Simulation summary

Crystal & System & Functional & Remark & Result \\
\hline
Pt in place of Pd at the interface of Pd(001) on GaAs(001) & 1.56×10¹⁴ per cm² & r2SCAN & an idealized interface; this method failed its lab check on Si and Ge & dopant segregation energy (interface minus Pd bulk) 0.02 eV; Schottky barrier height change for electrons relative to the clean interface 0.01 eV \\
Cl_i at the AlN/GaN(0001) heterointerface & areal density 2.85 × 10¹⁴ cm⁻² & r2SCAN & - & segregation energy from bulk GaN -0.21 eV; segregation energy from bulk AlN -0.47 eV; ΔE for solute transfer (bulk GaN → bulk AlN) 0.26 eV \\
palladium substitution for nickel at the NiSi(010)/Si(001) interface & areal density 0.84 × 10¹⁴ cm⁻² & r2SCAN & an idealized interface; this method failed its lab check & segregation energy from bulk NiSi -0.38 eV; Schottky barrier height change for electrons relative to the clean interface 0.00 eV \\
TiSi(010)/Si(110) interface with Se substituted for Si & areal density 1.59 × 10¹⁴ cm⁻² & HSE06 & the contact is strongly strained; an idealized interface; the same calculation in r2SCAN failed its lab check & dopant segregation energy (interface minus Si bulk) -2.55 eV; segregation energy from bulk TiSi -1.84 eV; transfer energy from bulk Si to bulk TiSi -0.70 eV \\